First-principles data

| compound | space group | system | method | remark | result |
|---|---|---|---|---|---|
| gersdorffite-Pca21 (nickel sulfarsenide) | - | - | DFT-HSE06 | doubtful: it includes the strain energy of another functional's geometry | heat of formation -0.35 eV per atom |
| Ni2AuSn4 | R-3m | Mg substituting for Au, 1 in 4 | HSE03 | - | D(E) averaged from about 0.4 eV below to about 0.4 eV above EF 0.317 states/eV per atom |
| In4AsSb3 | #6 | neutral Sb interstitial (Sb_i), 32-site supercell, all Δμ = 0 relative to the elemental phases | r2SCAN+SOC | doubtful: it includes the strain energy of another functional's geometry | defect formation energy 2.23 eV |
| Sc3CoZn2 | P4/mmm | (110) surface, 6.8 Å film | DFT-PBEsol | - | average distance from each atom to its closest neighbor 2.700 Å; separation of the film's two opposite outermost atomic planes 4.561 Å; shortest nearest-neighbor distance 2.471 Å |
| Pd3Ag2Al | C2/m | neutral Ag vacancy (site 3 of 3), 36-atom cell, from the pure elements | DFT-r2SCAN | - | defect formation energy 1.33 eV |
| MgY2Rh4P3 | #21 | Zr replacing Y (Zr_Y), 1 of 6 replaced | DFT-HSE06 | - | D(E) averaged from about 0.4 eV below to about 0.4 eV above EF 0.300 states/eV per atom |
| Cd2ZnSe3 | #156 | (11-20) slab, slab thickness = 6.3 Å | DFT-HSE06 | - | valence band maximum below the vacuum level 6.22 eV |
| Ta4W2Mo3 | #164 | - | DFT-HSE06 | doubtful: it includes the strain energy of another functional's geometry | heat of formation -0.16 eV per atom |
| RuIr5 | P4/mmm | (110) surface, 5.7 Å film | r2SCAN+SOC | - | work function Φ 5.32 eV |
| AuAsTe | #14 | (001) slab, slab thickness = 12.9 Å | PET-MAD-S 1.6 (machine-learned potential) | - | surface formation energy 0.40 J/m² |
| HfPdSi2 | #26 | (010) slab, slab thickness = 7.0 Å | r2SCAN+rVV10+SOC | - | D(E) averaged from about 0.2 eV below to about 0.2 eV above EF 0.664 states/eV per atom |
| CdAlCl4 | #2 | - | rev-vdW-DF2 | - | atomic volume 26.8 Å³ per atom |
| InGa6P7 | #44 | neutral P vacancy (V_P) (site 3 of 4), 28-site supercell, all Δμ = 0 relative to the elemental phases | DFT-r2SCAN | - | defect formation energy 3.18 eV |
| Co3Ni2Ag3 | #65 | - | DFT-PBEsol | - | magnetization M 0.77 Bohr magnetons per atom |
| TiNiGe | #129 | neutral Ni vacancy (V_Ni), 24-site supercell, all Δμ = 0 relative to the elemental phases | MACE-MPA-0 (machine-learned potential) | - | defect formation energy 1.17 eV |
| Ti2TaZn6 | #191 | (10-10) slab, slab thickness = 12.6 Å | DFT-HSE06 | - | work function Φ 4.54 eV |